Simulation summary

Task: estimate the r²SCAN result for Ca3H3Cl in No. 129.
Answer: G-modulus 20 GPa and modulus of elasticity in tension 51 GPa

Q: What does r²SCAN give for Zr3Li2N4 in No. 166?
A: The total magnetic moment per atom is 0.00 μB per atom.

Task: estimate the r2SCAN+DMFT at 600 K with a fixed double counting, paramagnetic, with an assumed rate for phonons result for Fe15Ta4Ti4Si9 in No. 216 (double counting: fixed, bands: r2scan, kelvin: 600).
Answer: ρ(T = 600 K) calculated within DMFT 322 μΩ-cm

Q: What does r2SCAN+rVV10 give for HgAg2O2 in No. 14?
A: The formation energy per atom is -0.21 eV atom⁻¹.

Q: What does LDA give for LiO2 in No. 166?
A: The maximum atomic magnetic moment μ_max is 0.27 Bohr magnetons, the magnetisation μ_0M is 0.00 T, the magnitude of the spin polarisation of the Fermi-level density of states is 0.00 % and the ferromagnetic stabilization energy relative to the lowest competing magnetic order is -8 meV per magnetic atom.

Q: What does r²SCAN give for Be3TeO6 in No. 148?
A: The formation energy per atom is -1.96 eV atom⁻¹.

Q: What does r²SCAN give for Cd2Mg2BaTe5 in No. 115?
A: The cell volume per atom is 35.1 A^3/atom.

Q: What does r²SCAN give for AlCu7 in No. 225?
A: The electrical resistivity due to phonon scattering at 300 K in the direction of highest conductivity (r²SCAN plus any spin-orbit coupling correction) is 3.53 μΩ-cm.

Q: What does evGW0 give for GaAuO2 in No. 166?
A: The calculated electronic band gap is 1.28 eV.

Task: estimate the r2SCAN+rVV10 result for Mn2LuPbTe8 in No. 38.
Answer: G-modulus 11 GPa and modulus of elasticity in tension 30 GPa

Task: estimate the r²SCAN result for the (112) surface of Bi8TiF6 in P4/nmm (remark: perhaps lowered by a distortion).
Answer: surface energy γ 0.13 J m-2

Q: What does anisotropic Eliashberg theory in r2SCAN give for Ga3Pd2Ge in No. 115 (spin-orbit: if heavy)?
A: The r2SCAN superconducting critical temperature from the anisotropic Eliashberg equations with any spin–orbit coupling (SOC) correction applied is 2.8 K.

Q: What does r²SCAN give for W3TiP4 in No. 187?
A: The incompressibility is 223 GPa.

Task: estimate the r²SCAN result for LiB2C2 in No. 58.
Answer: G-modulus 68 GPa and modulus of elasticity in tension 170 GPa

Task: estimate the r2SCAN, from the Fermi surface result for NaPd3H in Amm2.
Answer: mean plasma frequency 4.55 eV

Task: estimate the r2SCAN+rVV10 result for In6MgAs4Se4 in No. 216.
Answer: cell volume per atom 28.8 A^3/atom